Task: estimate the hybrid DFT (HSE06) result for Ta₃WN₄ in P6̄m2, #187.
Answer: calculated band gap 0.0 eV